Calculated properties

When AuPt₅La₆ [#12] is calculated with r2SCAN meta-GGA, the density of states at the Fermi level is 0.51 per eV per atom. We ran r2SCAN meta-GGA on MnCoRhGe [F-43m] and found that its interband imaginary permittivity ε″ at 0.5 eV is 22, its interband imaginary permittivity ε″ at 0.75 eV is 6.4, its interband imaginary permittivity ε″ at 1 eV is 5.4, its interband imaginary permittivity ε″ at 1.25 eV is 8.0, its interband imaginary permittivity ε″ at 1.5 eV is 11 and its interband imaginary permittivity ε″ at 2 eV is 13. When Ru₅NbTa₆ [#71] is calculated with r2SCAN meta-GGA, the real part of the dielectric function at 633 nm is 7.3 and the imaginary dielectric function ε2(633 nm) is 30. We ran r2SCAN meta-GGA on Y₂BaSi₆ [#191] and found that its 400–700 nm absorption cross section per volume of a sphere in water in the small-particle limit is 19 μm²/μm³ and its 700–1350 nm absorption cross section per volume of a sphere in water in the small-particle limit is 3.4 μm²/μm³.